formula, functional, remark, energy required to break the bond at T = 0 K [eV]
the gas-phase dissociation PF2 → PF + F, B2GP-PLYP-D3(BJ)//ωB97X-D3(BJ), not checked against measurements, 5.05
the gas-phase dissociation SbH2 → SbH + H, r2SCAN-D4//ωB97X-D3(BJ), not checked against measurements, 2.59
gas-phase dissociation Si(OH)(OEt)2 → Si(OEt)2 + OH, PBE0-D3(BJ)//ωB97X-D3(BJ), not checked against measurements, 3.39
gas-phase dissociation SiCl2(OSiMe3) → SiCl(OSiMe3) + Cl, B2GP-PLYP-D3(BJ)//ωB97X-D3(BJ), not checked against measurements, 2.79
unimolecular decomposition of SO2I2(g) to SOI2(g) and O(g), B2GP-PLYP-D3(BJ)//ωB97X-D3(BJ), not checked against measurements, 3.90
gas-phase dissociation Mo(MeCp)(CO)(NO) → Mo(MeCp)(NO) + CO, PBE0-D3(BJ)//ωB97X-D3(BJ), not checked against measurements; the double hybrid and the other functionals disagree; a ground state's spin is unsure, 2.19
the gas-phase dissociation ZrCl(OMe) → Zr(OMe) + Cl, r2SCAN-D4//ωB97X-D3(BJ), not checked against measurements; a ground state's spin is unsure, 5.38
Rh(SiH3)(CO) → Rh(CO) + SiH3 (gas phase), PBE0-D3(BJ)//ωB97X-D3(BJ), not checked against measurements, 2.81
unimolecular decomposition of SnH2(SiH3)(g) to SnH(SiH3)(g) and H(g), r2SCAN-D4//ωB97X-D3(BJ), not checked against measurements, 2.25
gas-phase dissociation SiMeI3 → SiMeI2 + I, CCSD(T)//ωB97X-D3(BJ), not checked against measurements, 2.99
splitting of MgH(g) into atomic magnesium and atomic hydrogen, r2SCAN-D4//ωB97X-D3(BJ), not checked against measurements, 1.52
vapor-phase Ti(NH3) splitting into one titanium atom and NH3, CCSD(T)//ωB97X-D3(BJ), not checked against measurements; a ground state's spin is unsure, 0.63